{"formula": "Ba4GeAs4", "sg": "P-43n", "xc": "r2SCAN+rVV10", "electron density of states mass [m_e]": 5.0, "effective density of conduction states at 300 K [per cm³]": 2.8e+20, "distance to the next conduction band [eV]": 0.00, "hole mass [m_e]": 1.2, "hole density of states mass [m_e]": 6.4, "effective density of valence states at 300 K [per cm³]": 4.1e+20}
{"formula": "FrVN₂", "sg": "Fd-3m", "xc": "DFT (r2SCAN)", "electron density of states mass [m_e]": 0.70, "effective density of conduction states at 300 K [per cm³]": 1.5e+19, "distance to the next conduction band [eV]": 0.00, "hole mass [m_e]": 0.33, "hole density of states mass [m_e]": 2.9, "effective density of valence states at 300 K [per cm³]": 1.2e+20}
{"formula": "C₁₂H₁₆Cl₃N₈Ru", "sg": "C2/c", "xc": "r2SCAN+rVV10", "electron density of states mass [m_e]": 20, "effective density of conduction states at 300 K [per cm³]": 2.2e+21, "distance to the next conduction band of its spin [eV]": 2.14, "hole density of states mass [m_e]": 13, "effective density of valence states at 300 K [per cm³]": 1.2e+21, "distance to the next valence band of its spin [eV]": 0.28}
{"formula": "C₁₅H₁₂O₄", "sg": "P2₁", "xc": "r2SCAN+rVV10", "electron density of states mass [m_e]": 14, "effective density of conduction states at 300 K [per cm³]": 1.3e+21, "distance to the next conduction band [eV]": 0.00, "hole mass [m_e]": 7.1, "hole density of states mass [m_e]": 10, "effective density of valence states at 300 K [per cm³]": 8e+20}